Simulation summary

Within r2SCAN, zirconium oxide (No. 60) is found to have a formation energy of -3.70 eV per atom. Experimentally, ZrO2 (baddeleyite, P21/c) has a formation enthalpy of -262.7 kcal/mol.

Within r2SCAN, F$_8$Ga$_3$ (No. 15) is found to have a formation energy of -2.78 eV per atom.

Ba$_8$O$_{24}$Sb$_4$Zr$_3$ (No. 65) was studied in r2SCAN, where its formation energy equals -2.84 eV per atom.

CaHg$_2$ (No. 191) was studied in r2SCAN, where its formation energy equals -0.53 eV per atom. Experiment gives CaHg2 (phase not stated) a formation enthalpy of -169 kJ/mol (298 K, Knudsen effusion mass spectrometry).

O$_6$SbTiV (No. 113) was studied in r2SCAN+U, where its formation energy equals -2.49 eV per atom.

Within PBEsol, SrMgCdP2 (C2/m) is found to have a formation energy of -0.81 eV per atom.

Ba2PbWO6 (C2/m) was studied in HSEsol, where its formation energy equals -2.41 eV per atom.

AgInMg$_2$O$_4$ (No. 164) was studied in r2SCAN, where its formation energy equals -2.07 eV per atom.

Within r2SCAN, Ca7Mg2Te4Se5 (R-3m) is found to have a formation energy of -1.82 eV per atom.

Within r2SCAN, copper monoselenide (No. 186) is found to have a formation energy of -0.18 eV per atom. Measurements on CuSe (P63/mmc) find a formation enthalpy of -39.5 kJ/mol (298 K).

CsMo$_{30}$P$_{24}$Sb$_{12}$ (No. 25) was studied in r2SCAN+rVV10, where its formation energy equals -0.50 eV per atom.

Within r2SCAN+U, NbO$_5$W (No. 62) is found to have a formation energy of -2.54 eV per atom.